Simulation summary

HSEsol predicts that Se-site Sb in ordered MgS0.5Se0.5 (P3m1) (1 of 9 replaced) has a theoretical largest spacing between adjacent energy levels near the Fermi level of 1.466 eV, a theoretical energy gap between occupied and unoccupied states of 0.711 eV, a net spin magnetic moment per cell of 1 μB and a maximum local spin moment of 0.317 μB.